We ran DFT-HSE06 on (NH4)2Se2 (Amm2) and found that its calculated band gap is 1.4 eV.
We ran DFT-r2SCAN on Na2Sm2Ti3O10 (I4/mmm) and found that its mean Bader basin volume (Na) is 9.2 Å³, its mean Bader basin volume (Sm) is 15.1 Å³, its mean Bader basin volume (Ti) is 6.6 Å³ and its mean Bader basin volume (O) is 13.7 Å³.
When Ra2PtPuO6 (Fm-3m) is calculated with DFT-r2SCAN, the net magnetic moment is 0.0 μB/atom.
We ran DFT-HSE06 on ZrSnSeS3 (Pmn21) and found that its calculated band gap is 0.8 eV.
We ran r²SCAN+U on LiBiMnF6 (P-31c) and found that its formation energy is -2.8 eV/atom.
We ran DFT-r2SCAN on AuBe5-type UNi5 and found that its volume is 13 Å³/atom.
We ran r²SCAN+rVV10 on La4IrTe2Se (P2/m) and found that its interband ε2 (0.5 eV) is 34, its interband ε2 (0.75 eV) is 15, its interband ε2 (1 eV) is 7.0, its interband ε2 (1.25 eV) is 4.1, its interband ε2 (1.5 eV) is 4.9 and its interband ε2 (2 eV) is 3.7.
We ran r²SCAN+rVV10 on Cu2Pt(NH3)2(CN)6 (P-3m1) and found that its cohesive energy with spin-orbit coupling is 4.80 eV/atom.
When Cs2ZrIBr5 (I4mm) is calculated with r²SCAN+rVV10, the energy above hull is 7 meV/atom, the cohesive energy is 3.67 eV/atom, the density is 4.46 g/cm³ and the formation energy with spin-orbit coupling is -1.838 eV/atom.
We ran DFT-r2SCAN on Ti3CO (C2/c) and found that its field gradient Vzz (C) is -0.24 ×10²¹ V/m² and its field gradient's asymmetry (C) is 0.24.
When Pb3Te2S (Immm) is calculated with r²SCAN+rVV10, the electron density of states mass is 0.40 m_e, the effective density of conduction states at 300 K is 6.4e+18 per cm³, the distance to the next conduction band is 0.73 eV, the hole mass is 0.16 m_e, the hole density of states mass is 0.32 m_e and the effective density of valence states at 300 K is 4.6e+18 per cm³.
We ran DFT-r2SCAN on Mg3AgAu6 (P21/m) and found that its plasma frequency is 5.98 eV, its rms Fermi velocity is 9.49 ×10⁵ m/s, its resistivity times mean free path is 13.9 ×10⁻¹⁶ Ω m², its lowest plasma frequency is 5.02 eV, its highest plasma frequency is 7.25 eV and its resistivity times mean free path along best axis is 9.87 ×10⁻¹⁶ Ω m².
When Ti2TaIr (Ama2) is calculated with DFT-r2SCAN, the log moment slope with log volume is 1.62 and the hydrostatic bulk modulus is 205 GPa.
We ran r²SCAN+U+rVV10 on Fe2AuCl6 (C2) and found that its volume is 26 Å³/atom.
When Ba6Ge5N2 (Pmmn) is calculated with DFT-r2SCAN, the elastic constant (C44) is 16.9 GPa, the elastic constant (C55) is 21.6 GPa and the elastic constant (C66) is 27.2 GPa.
We ran DFT-r2SCAN on BaCa2Pt9 (R-3m) and found that its reflectance (450 nm) is 55 %, its reflectance (550 nm) is 63 %, its reflectance (633 nm) is 62 % and its reflectance (650 nm) is 62 %.
We ran r²SCAN shifted to the HSE06 gap on BaCa2In6O12 (P-6) and found that its refractive index at long wavelengths is 1.99, its electronic permittivity is 3.95, its refractive index at 589 nm is 2.03, its birefringence at long wavelengths is 0.020, its birefringence at 589 nm is 0.019 and its Abbe number is 29.
When ScPdAl (P-62m) is calculated with DFT-r2SCAN, the width of hyperbolic range is 0.00 eV and the mean interband ε2 from 800 to 2500 nm is 30.
We ran r²SCAN+U shifted to the HSE06 gap on LiMnF4 (P21/c) and found that its refractive index at long wavelengths is 1.56, its electronic permittivity is 2.44, its refractive index at 589 nm is 1.59, its birefringence at long wavelengths is 0.070, its birefringence at 589 nm is 0.065 and its Abbe number is 28.
When Sn3SeS3 (P21/m) is calculated with r²SCAN+rVV10, the elastic constant (C46) is 4.1 GPa.
We ran DFT-r2SCAN on Sc2Pt2Bi (P4/mbm) and found that its field gradient Vzz (Sc) is 4.31 ×10²¹ V/m², its field gradient's asymmetry (Sc) is 0.45, its quadrupole coupling size (Sc) is 22.9 MHz, its highest NQR line (Sc) is 4.81 MHz, its field gradient Vzz (Bi) is 7.87 ×10²¹ V/m² and its field gradient's asymmetry (Bi) is 0.00.
When 99Ru Mössbauer spectroscopy of ScZr5Ru6 (Cmmm) is calculated with DFT-r2SCAN, the mean isomer shift against Ru metal is -0.06 mm/s.
We ran DFT-r2SCAN on VPd2Au (Cmcm) and found that its states at the Fermi level per eV per atom of its element (V 3d) is 1.65, its states at the Fermi level per eV per atom of its element (Pd 4d) is 0.32 and its states at the Fermi level per eV per atom of its element (Au 5d) is 0.13.
When Rb3LiTl2F9 (P-3m1) is calculated with DFT-r2SCAN, the volume is 17 Å³/atom.